At the DFT (r2SCAN) level, KInCl3 (space group R3) (+1% biaxial strain in the (0001) plane) shows an energy relative to the unstrained structure of 0.464 meV per atom and an average in-plane stress (tensile positive) of 0.226 GPa.
According to TASK, GaIn₂Lu₂N₅ (space group R3̄m, No. 166) has a hole effective mass (harmonic mean over directions) of 0.685 m0.